Relaxed structures from a DFT study of a free-standing 0.92 nm diameter [110] nanowire of Pt2Si (I4/mmm); 24 atoms per repeat

They can include metastable forms, forms that only their symmetry keeps from distorting, and reference structures, such as a clean host or a free molecule. Many lattices were held, and may come from another functional.

A wire (16 Pt and 8 Si atoms), relaxed in PBEsol:
24
Lattice="5.5815 0 0 0 19.9 0 0 -9.95 17.2339" pbc="T F F"
Si 2.791 4.975 4.731
Pt 1.369 3.45 5.782
Pt 4.212 3.45 5.782
Pt 1.369 6.5 5.782
Pt 4.212 6.5 5.782
Si 0 4.975 7.089
Si 2.791 2.16 7.202
Si 2.791 7.79 7.202
Pt 1.395 0.898 8.617
Pt 4.186 0.898 8.617
Pt 1.395 3.625 8.617
Pt 4.186 3.625 8.617
Pt 1.395 6.325 8.617
Pt 4.186 6.325 8.617
Pt 1.395 9.052 8.617
Pt 4.186 9.052 8.617
Si 0 2.16 10.032
Si 0 7.79 10.032
Si 2.791 4.975 10.145
Pt 1.422 3.45 11.451
Pt 4.16 3.45 11.451
Pt 1.422 6.5 11.451
Pt 4.16 6.5 11.451
Si 0 4.975 12.503

A wire (16 Pt and 8 Si atoms), relaxed in r2SCAN:
24
Lattice="5.5815 0 0 0 19.9 0 0 -9.95 17.2339" pbc="T F F"
Si 2.791 4.975 4.713
Pt 1.373 3.443 5.765
Pt 4.209 3.443 5.765
Pt 1.373 6.507 5.765
Pt 4.209 6.507 5.765
Si 0 4.975 7.072
Si 2.791 2.158 7.2
Si 2.791 7.792 7.2
Pt 1.395 0.887 8.617
Pt 4.186 0.887 8.617
Pt 1.395 3.622 8.617
Pt 4.186 3.622 8.617
Pt 1.395 6.328 8.617
Pt 4.186 6.328 8.617
Pt 1.395 9.063 8.617
Pt 4.186 9.063 8.617
Si 0 2.158 10.034
Si 0 7.792 10.034
Si 2.791 4.975 10.162
Pt 1.418 3.443 11.469
Pt 4.163 3.443 11.469
Pt 1.418 6.507 11.469
Pt 4.163 6.507 11.469
Si 0 4.975 12.521
